A (310) slab of antiperovskite rubidium auride oxide (Pm$\bar{3}$m) was studied in r2SCAN+rVV10, where its E$_{surf}$ equals 0.3 J/m2.
Within Quantum ESPRESSO (PBE, equivalent core), the +1%-strained H$_3$C–Si(O)(O)–O–Si–H dimer structure is found to have a Si(2p) core-electron binding energy shift at the right atom of 1.34 eV.
AuHg$_4$Te$_5$ (Imm2) (NM calculation) was studied in PBE, where its ΔH$_f$ equals -0.1 eV/atom.
Within r²SCAN, Al$_4$SmSr (F$\bar{4}$3m) (remark: 4f moments left out) is found to have a total magnetic moment per atom of 0.0 μB per atom.
Within VASP (PBE), Tl solute in Cu at T = 350 °C is found to have an E$_b$(solute–vacancy) of 0.387 eV, a barrier for the solute jump into a neighboring vacancy of 0.159 eV, an Arrhenius activation energy of the solute diffusivity of 1.45 eV and a log₁₀ D$_{solute}$ (cm²/s) of -13.83.
B2 caesium chloride was studied in DD-RSH-CAM with spin-orbit coupling, where its calculated E$_{gap}$ equals 8.6 eV. As measured, CsCl (Pm-3m) has a band gap of 8.3 eV.
The (11-22) surface of CaLaSi (P63/mmc) was studied in r²SCAN, where its work function φ equals 2.6 eV.
Within LDA against the same mixture, Sn$_2$Zr$_3$C$_2$ (P$\bar{3}$m1) (compare: mixture) is found to have an energy above the competing phase assemblage in the local-density approximation of 24 meV per atom.